Simulation summary

r2SCAN+rVV10 gives the reaction In-O-H* + AlMe3 → In-O-AlMe2* + CH4 (next cycle's ligand exchange; following O-H* + InMe3 → O-InMe2* + CH4 and then O-InMe2* + H2O → O-InMe(OH)* + CH4 and then O-InMe(OH)* + H2O → O-In(OH)2* + CH4; the grafted In is bonded to one O and one OH of the surface) on (101)-oriented alpha-cristobalite SiO2 with a silanol number of 4.9 OH/nm2 (all single silanols) (1.63 nm² cell) (remark: the starting surface has a lower form) a Δμ_⊥ per cell after the step vs. the surface before it (positive outward, any gas product removed) of -0.39 e Å. HSE06 gives Re_Sb in rhombohedral antimony telluride (R-3m) (with the pure elements as reservoirs) (remark: an unsure finite-size correction; a hybrid suits this metal reservoir poorly; not checked against measurements) a formation energy at the VBM for charge state 0 of 1.44 eV and a formation energy at the VBM for charge state -1 of 1.88 eV. G0W0@ωB97X-D3(BJ)//ωB97X-D3(BJ) predicts that gaseous Ti(NH2)(NMe2) (name: amido(dimethylamido)titanium) (remark: not checked against measurements; a structure keeps a stray imaginary mode) has a vertical ionization energy from occupied level 1 (counted from the HOMO, degenerate levels as one) of 6.1 eV, a vertical ionization energy from occupied level 2 (counted from the HOMO, degenerate levels as one) of 6.9 eV, a vertical ionization energy from occupied level 3 (counted from the HOMO, degenerate levels as one) of 8.3 eV, a vertical ionization energy from occupied level 4 (counted from the HOMO, degenerate levels as one) of 9.0 eV, a vertical ionization energy from occupied level 5 (counted from the HOMO, degenerate levels as one) of 10.9 eV and a vertical ionization energy from occupied level 6 (counted from the HOMO, degenerate levels as one) of 12.1 eV. DD-PBE0 on HSE06 geometries gives Ge on Al's site next to Zr on Al's site in wurtzite AlN (P63mc) (charge +1, spin 1/2, about Cs symmetry, nucleus: Zr with 5 N at 2.04 to 2.71 Å, part of the defect and with the most spin) (remark: not checked against measurements; this charge is never the stable one) a quadrupole interaction constant eQV_zz/h for zirconium-91 of -27.7 MHz. r2SCAN+rVV10//rev-vdW-DF2 gives SiH3Cl adsorbed on Si-terminated PtSi(011) (axes b < a < c) precovered with 15.8 Si per nm² (1.58 nm² cell) (remark: the same calculation in rev-vdW-DF2 missed its lab check on clean surfaces; the search may have missed a lower arrangement of the layer) an adsorption energy (negative values indicate binding) of -0.38 eV and a change in adsorption energy relative to the clean surface (positive = weaker binding) of -0.03 eV. optB88-vdW//rev-vdW-DF2 predicts that AlCl3 on Al/Ni-terminated NiAl(110) + 1.2 iPr-dad/nm² precoverage (1.64 nm² cell, iPr-dad: 1,4-diisopropyl-1,4-diazabutadiene) (remark: the same calculation in rev-vdW-DF2 missed its lab check on clean surfaces) has an adsorption energy (negative values indicate binding) of -2.21 eV. PBEsol gives the Hf–vacancy pair moving on the Sn sublattice in cassiterite (tin dioxide) (path: the lowest for long-range travel along one line, charge -4) (remark: depends on the cell's size; not checked against measurements) a lowest principal value of the migration dipole tensor, P_saddle − ⟨P_ground⟩ with the ground state averaged over its orientations (positive when it dilates the lattice) of -10.6 eV, a middle eigenvalue of ΔP = P_saddle − ⟨P_ground state⟩, with ⟨ ⟩ the average over orientations (positive for lattice expansion) of -4.7 eV and a highest principal value of the activation elastic dipole tensor (saddle point minus orientation-averaged ground state, positive for expansion) of 13.7 eV. PBEsol on r2SCAN geometries predicts that one impact of a neutral 75 eV Ar atom on bare (0001) face of Ru (incident along the normal, aimed at a point 0.1 Å from the middle of the widest gap between the top atoms, on a line that passes 1.46 Å from Ru at the top and 1.58 Å from Ru at the top, slab at 0 K) (remark: not checked against measurements; a longer run might end differently; not converged with the k-mesh; one trajectory, not a mean) has a lasting change in total energy on going from the undisturbed target and free incident particle to the relaxed target plus any departed particles at rest of 3.85 eV. RPBE on r2SCAN geometries gives P on Ti's site in amorphous Ti47N33O20 (mean over sites) (remark: not checked against measurements; a learned potential made the glass) an E_f of the substitutional defect relative to bulk P and bulk Ti of 3.25 eV. harmonic transition-state theory on optB88-vdW//rev-vdW-DF2 predicts that the reaction Si2H6* → 2 SiH3* on Co/Si-terminated CoSi(100) precovered with 3.4 CH2CHCH2 per nm² (1.17 nm² cell) (remark: the same calculation in rev-vdW-DF2 missed its lab check on clean surfaces' barriers; the layer rearranges into a higher form than its reference, and a lower one may exist; an adsorbed state may be short-lived; it may split as it lands; only an estimate, as no saddle converged) has a log10 of the forward rate constant in s⁻¹ at 200 °C of 2.7, a log10 of the forward rate constant in s⁻¹ at 300 °C of 4.4 and a log10 of the forward rate constant in s⁻¹ at 400 °C of 5.6. HSE06 ΔSCF on r2SCAN geometries predicts that P on Ge's site next to Sb on Si's site in zinc-blende SiGe (F-43m) (an ordered alloy, charge 0, atom: Sb with 3 Ge at 2.61 to 2.62 Å and 1 P at 3.24 Å, part of the defect) (remark: such values missed their lab check, which had only other elements; one k-point can split like atoms by about 0.3 eV) has a Sb 3d core-level binding energy shift relative to substitutional Sb on the Si site in charge state +1 of -1.04 eV. r2SCAN molecular dynamics gives the recoil ejection of F from the surface of initially bare Ge(100), with buckled dimers (p(2×2)), then modified (added F: 7.8 per nm²) (kick along the outward normal to the F atom, which has 1 F-Ge bond to the surface and is outermost, 1.28 nm² cell at 0 K, one trajectory after a recoil of 5.425 eV) an outward normal displacement of F at t = 7.7 fs of 0.53 angstrom, an outward normal displacement of F at t = 17.56 fs of 1.06 angstrom, an outward normal displacement of F at t = 31.03 fs of 1.58 angstrom, an outward normal displacement of F at t = 45.42 fs of 2.02 angstrom and an outward normal displacement of F at t = 64.99 fs of 2.52 angstrom. PBE0-D3(BJ)/SMD//B3LYP-D4 gives the aqueous cleavage of the Si-N bond of Si(SiH3)3-NHSiH3 (a cluster model of silicon-rich nitride) by acid hydrolysis with H3O⁺ (3 further explicit waters, etchant at 1 mol/L, associative path) (remark: this method missed its lab check; rough, as its top isn't a saddle; ωB97M-V's Si-N barriers are far below those from measured etch rates) a free energy of activation ΔG_act (25 °C, max. rise from reactants or any prior minimum) of 46.1 kJ mol⁻¹ and a log10 of the pseudo-first-order Eyring rate constant per bond in s⁻¹ at 25 °C and 1 mol/L etchant of 4.7. rev-vdW-DF2 gives AlH(N(CH3)3) adsorbed on Al/Cu-terminated θ-CuAl2(101) an adsorbate net charge from Bader charge analysis of 0.33 e, a Δφ on adsorption at 1.41 nm² per adsorbate of -1.25 eV and a highest harmonic vibrational frequency of the adsorbate of 3041 cm⁻¹. r2SCAN on HSE06 geometries gives Ge_Y in cubic yttrium oxide (Ia-3) (charge 0, spin 1/2, on the Y site with 6 O at a mean 2.28 Å, about C3 symmetry, nucleus: Y with 6 O at 2.18 to 2.36 Å, 4.22 Å from the atom with the most spin, mean of 3 alike) (remark: this charge is never the stable one; the isotropic part lacks core polarization) a ⁸⁹Y Fermi contact coupling a_iso of -0.28 MHz and an Y-89 axial HFCC b (A∥ = a_iso + 2b) of -0.10 MHz. r2SCAN on HSE06 geometries predicts that the (Zr_Hf–Nb_Hf) defect complex in monoclinic hafnium oxide (P21/c) (charge -1, spin 1, about C1 symmetry, nucleus: Hf with 7 O at 2.06 to 2.25 Å, 3.39 Å from the atom with the most spin) (remark: hardly checked against measurements for such a metal; the isotropic part lacks core polarization) has an isotropic hyperfine coupling constant of ¹⁷⁷Hf of 6.03 MHz and an axial part (A∥ − A_iso)/2 of the ¹⁷⁷Hf hyperfine tensor of -0.17 MHz. harmonic transition-state theory on rev-vdW-DF2 predicts that the splitting of surface-bound SiHCl3 into adsorbed SiHCl2 and one chlorine adatom on the silicon-terminated (110) face of Mo3Si precovered with 14.8 fluorine atoms per square nanometer (1.35 nm² cell) (remark: this method missed its lab check on clean surfaces' barriers; the surface itself rearranges; the layer rearranges into a lower form than its reference; the layer has a lower arrangement that the search missed; the barrier may be too high, as the path starts above the reactants' lowest state; counts from the reactant's rearranged layer; the top may be too high, as its layer is in a higher form than the reactant's; may include a further rebuilding of the surface; a lower path may have been missed) has a log10 of the forward rate constant in s⁻¹ at 200 °C of -25.6, a log10 of the forward rate constant in s⁻¹ at 300 °C of -19.2 and a log10 of the forward rate constant in s⁻¹ at 400 °C of -14.7. PBEsol gives Al segregated at the Σ5 (210)[001] symmetric tilt grain boundary in bcc W (one solute atom per 0.90 nm²) (remark: the same calculation in r2SCAN missed its lab check) a minimum segregation energy over all sites, relative to a substitutional site in bulk W (negative if bound) of -0.76 eV. PBEsol gives H on As's site in zinc-blende InAs (F-43m) (neutral, H relaxed off the site, like an interstitial beside a vacancy) (remark: from a small supercell, whose images affect the defect strongly) a hydrogen–indium separation (2 closest In atoms neighbouring H or its initial position) of 2.04 angstrom and a d(H–In) for the 3rd–4th closest In atoms among the neighbours of H and of its original site of 3.30 angstrom. HSE06 (partly with r2SCAN force constants) + T-matrix and Boltzmann transport gives Cr_C in cubic diamond (carbon) (charge -1, 1 unpaired electron, no free-carrier scattering, 1e20 defects/cm³) (remark: the same calculation in r2SCAN missed its lab check on dopants that give free carriers; leaves out scattering by the defect's spin or reorientation; rough, as its electronic state depends on the k-points) a phonon thermal conductivity k_ph at 300 K for a Casimir length of 20 nm of 63.5 W m-1 K-1, a phonon thermal conductivity k_ph at 300 K for a Casimir length of 100 nm of 170 W m-1 K-1 and a phonon thermal conductivity k_ph at 300 K for a Casimir length of 1000 nm of 325 W m-1 K-1. r2SCAN predicts that In on Si's site next to interstitial Cr in diamond cubic Si (Fd-3m) (net spin 4 μB at charge +1 and 5 μB at charge 0) has a mass-weighted structural difference ΔQ = (Σ m_i ΔR_i²)^½ between charge states +1 and 0 of 1.37 amu^½ Å and a max. atomic displacement, +1/0 of 0.09 angstrom. RPBE//rev-vdW-DF2 predicts that the reaction Ru(Me-amd)2(CO)2* → Ru(Me-amd)(CO)2* + Me-amd* on Al-terminated RuAl(100) precovered with 22.3 Ru per nm² (1.61 nm² cell, Me-amd: N,N'-dimethylacetamidinate) (remark: an adsorbed state may be short-lived; the surface itself rearranges; the layer rearranges into a higher form than its reference, and a lower one may exist; the search may have missed a lower arrangement of the layer; no saddle, as the path falls straight to the products; the top lies below the separated reactants or products) has an E_max(proposed path) − E(adsorbed reactant) of -0.25 eV. ωB97X-D3(BJ) gives the reactant complex of the gas-phase oxidative addition NiCl2 + SiH2Cl2 → Ni(SiH2Cl)Cl3 (triplet) a molar entropy at 298 K and 1 bar referenced to the isolated reactants of -133.4 J/(mol K), a net charge of the first reactant fragment from Hirshfeld population analysis of -0.16 e and a net spin population on the first reactant fragment of 1.94. r2SCAN predicts that amorphous indium titanium oxide (In:Ti = 5:1 in atomic ratio) with interstitial hydrogen (charge +1, as a hydroxyl whose O is bonded to In at 2.22 Å, In at 2.28 Å, In at 2.49 Å, with the next O 1.77 Å from H) (remark: a learned potential made the glass; this method's wavenumbers just missed their lab check) has an O-H stretching mode frequency (harmonic) of 3394 cm⁻¹, a d(O–H) of 0.982 angstrom and a Bader atomic charge of H of 0.60 e. LAK on r2SCAN geometries gives a Ga atom (neighbours O at 1.85, 1.87, 1.89, 1.97 and 2.12 Å; nearest metal Ga at 3.00 Å; 4.21 Å from the defect) at an O vacancy with one H 2.1 Å away (charge 0; as H on metal; the missing O was bonded to 2 Ga; the metals nearest to the vacant site are Ga at 1.2 Å, Ga at 2.2 Å, Ga at 3.2 Å, Ga at 3.5 Å and Ga at 3.5 Å) in Ga2O3 in the amorphous phase (remark: a learned potential made the glass; this form is never the stable one in HSE06) a site-projected s spin magnetisation (PAW sphere) of 0.001 electrons, an on-site p spin magnetisation within the PAW radius of 0.001 electrons and a d component of the site-projected spin magnetisation (PAW sphere) of 0.001 electrons. optB86b-vdW on r2SCAN geometries predicts that Cr diffusion by exchange with a vacancy in tantalum diboride (P6/mmm) (on Ta's site, paired with a vacancy of Ta) has a m_Cr at the TS of 0.49 μ_B. LAK ΔSCF on r2SCAN geometries gives the nearest metal to an H on metal at interstitial H (charge -1) in a-InZnO (In:Zn = 1:1) (remark: not checked against measurements; a learned potential made the glass; some sites may ionize in a larger cell; some sites include a lasting rearrangement of the glass; most sites probably have a lower form) a Zn 2p binding energy shift scatter (1σ, 18 sites where the selected atom is Zn) of 0.28 eV. PBEsol gives the Ti–vacancy pair moving on the B sublattice in c-boron nitride (path: the lowest for long-range travel, charge -2) (remark: not checked against measurements) an E_mig of 4.65 eV, an activation volume for migration (positive when the barrier increases with pressure) of 1.0 Å³, a biaxial strain sensitivity of the activation energy for migration, (001) plane, tension positive, signed minimum over orientations of -157 meV/%, a strain derivative of the migration barrier for biaxial strain in the (001) plane (tensile positive), maximum over orientations of 177 meV/%, a min. dE_m/dε over orientations (uniaxial stress ∥ [110], tensile ε > 0) of -201 meV/% and a max. dE_m/dε over orientations (uniaxial stress ∥ [110], tensile ε > 0) of 185 meV/%. r2SCAN+rVV10 predicts that the reaction Hf* + 4 F* + DME(g) → Hf vacancy + HfF4(DME)(g) (DME = 1,2-dimethoxyethane) at a top Hf atom (originally bonded to 6 F) on HfF4 (100) (1.52 nm² cell) (remark: not checked against measurements) has a ΔE_rxn per atom removed (overall reaction) of 2.13 eV. HSE06 predicts that H_i in the interfacial region of GeO2 on Ge(111) (6.2 Å into the Ge from interface 1, bonded to 2 Ge at charge +1, bonded to 1 Ge at charge -1) (remark: one site in one model; a metastable level; this method missed its lab check) has a vertical transition level relative to the Ge valence band maximum, q = +1 → 0 of 0.57 eV, an E_rel (q: +1 → 0, after the vertical transition) of 0.06 eV, a vertical transition level relative to the Ge valence band maximum, q = 0 → +1 of 0.45 eV, an E_rel (q: 0 → +1, after the vertical transition) of 0.06 eV and a mass-weighted atomic displacement on charge capture or emission, ΔQ (+1/0) of 1.7 amu^½ Å. HSE06-D3//r2SCAN+rVV10 predicts that RuO4 adsorbed at the hydroxylated (111) facet of bixbyite-structured In2O3 bearing 3.4 bridging OH groups per nm² (coverage 0.56 per nm², intact) (remark: not checked against measurements) has an E_ads (negative for stable adsorption) of -0.94 eV. HSE06 on r2SCAN+rVV10 geometries predicts that Li-Ti codoped zincblende GaN with 2.08% and 4.17% of the cations replaced, respectively (stress-free, one quasi-random Ga45Ti2LiN48 cell) (remark: not checked against measurements) has an E_VBM − E_VBM(wurtzite), aligned at the anions of -0.04 eV and a conduction band minimum relative to that of the wurtzite phase, anion-aligned of -0.21 eV.